interstitial H in amorphous In-Ga-Zn oxide (In:Ga:Zn = 1:3:6), 154-atom sample no. 1 / r²SCAN (remark: a learned potential made the glass; not checked against measurements) / mean ΔE over all O sites (reference: most stable form found), charge +1 0.82 eV / SD of the energy over all O sites, q = +1 0.38 eV
interstitial hydrogen in amorphous indium gallium oxide (In:Ga = 1:5), structure 7, 180 atoms per cell / r²SCAN (remark: a learned potential made the glass; not checked against measurements) / mean ΔE over all O sites (reference: most stable form found), charge +1 0.85 eV / SD of the energy over all O sites, q = +1 0.34 eV